DFT results

- gallium mononitride (No. 186), brittle cleavage on a (10-10) plane containing an interstitial hydrogen layer, wurtzite phase, H areal density 6.04 nm⁻², i.e. 1 per in-plane primitive cell, no net charge, cleavage between atomic layers separated by 1.84 Å, mixed Ga/N termination on each side: r2SCAN (remark: not checked against measurements; the guests shear the closed cell, which makes the changes in the works too low) change in the rigid work of separation per H atom (from the pure crystal's) -3.21 eV, peak traction (in rigid separation) 20.2 GPa, relative change in the peak traction (from the pure crystal's) -45.9 %
- iridium (No. 225), brittle cleavage on a (111) plane containing an interstitial hydrogen layer, H coverage of the plane 31.27 atoms nm⁻² or 2 per primitive 1×1 cell, no net cell charge, cleavage through a 2.22 Å interlayer gap: RPBE on rescaled r2SCAN geometries (remark: not checked against measurements; the guests by themselves already part the crystal) change in the rigid work of separation per H atom (from the pure crystal's) -0.89 eV, peak traction (in rigid separation, estimated at r2SCAN's peak opening) -1.03 GPa, relative change in the peak traction (from the pure crystal's, estimated at r2SCAN's peak opening) -102.7 %